r2SCAN meta-GGA run on SrGa2B2O7 (No. 63) finished: average volume of strontium atoms by Bader partitioning = 17.5 Å3, average volume of gallium atoms by Bader partitioning = 8.2 Å3, average volume of boron atoms by Bader partitioning = 1.4 Å3, average volume of oxygen atoms by Bader partitioning = 14.7 Å3
r2SCAN meta-GGA run on HfTaGe (Pnma) finished: average volume of hafnium atoms by Bader partitioning = 15.2 Å3, average volume of tantalum atoms by Bader partitioning = 18.3 Å3, average volume of germanium atoms by Bader partitioning = 20.8 Å3
r2SCAN meta-GGA run on FeCu3 (No. 187) finished: average volume of iron atoms by Bader partitioning = 11.6 Å3, average volume of copper atoms by Bader partitioning = 11.6 Å3
r2SCAN meta-GGA run on Ca10(O2)(PO4)6 (No. 147) finished: average volume of calcium atoms by Bader partitioning = 11.9 Å3, average volume of phosphorus atoms by Bader partitioning = 2.7 Å3, average volume of oxygen atoms by Bader partitioning = 14.7 Å3
r²SCAN+rVV10 run on C10H16N6S (P-1) finished: average volume of carbon atoms by Bader partitioning = 8.3 Å3, average volume of hydrogen atoms by Bader partitioning = 6.1 Å3, average volume of nitrogen atoms by Bader partitioning = 12.7 Å3, average volume of sulfur atoms by Bader partitioning = 29.3 Å3
r²SCAN+rVV10 run on Ta2MoTe2S4 (No. 156) finished: average volume of tantalum atoms by Bader partitioning = 12.9 Å3, average volume of molybdenum atoms by Bader partitioning = 15.5 Å3, average volume of tellurium atoms by Bader partitioning = 29.5 Å3, average volume of sulfur atoms by Bader partitioning = 24.5 Å3
r2SCAN meta-GGA run on TiPtAuZn (No. 216) finished: average volume of titanium atoms by Bader partitioning = 9.4 Å3, average volume of platinum atoms by Bader partitioning = 21.3 Å3, average volume of gold atoms by Bader partitioning = 20.2 Å3, average volume of zinc atoms by Bader partitioning = 11.4 Å3
r2SCAN meta-GGA run on ErCo(CN)6 (No. 194) finished: average volume of erbium atoms by Bader partitioning = 14.2 Å3, average volume of cobalt atoms by Bader partitioning = 7.7 Å3, average volume of carbon atoms by Bader partitioning = 10.4 Å3, average volume of nitrogen atoms by Bader partitioning = 21.4 Å3
r²SCAN+rVV10 run on Bi (No. 139) finished: average volume of bismuth atoms by Bader partitioning = 33.5 Å3
r2SCAN meta-GGA run on Sc5Mo2C7 (Cmmm) finished: average volume of scandium atoms by Bader partitioning = 10.2 Å3, average volume of molybdenum atoms by Bader partitioning = 16.2 Å3, average volume of carbon atoms by Bader partitioning = 13.2 Å3
r2SCAN meta-GGA run on Hf2ZrS (No. 63) finished: average volume of hafnium atoms by Bader partitioning = 19.4 Å3, average volume of zirconium atoms by Bader partitioning = 17.4 Å3, average volume of sulfur atoms by Bader partitioning = 19.7 Å3
r2SCAN meta-GGA run on Hg2Mo2TeO9 (No. 14) finished: average volume of mercury atoms by Bader partitioning = 23.2 Å3, average volume of molybdenum atoms by Bader partitioning = 9.3 Å3, average volume of tellurium atoms by Bader partitioning = 17.6 Å3, average volume of oxygen atoms by Bader partitioning = 14.3 Å3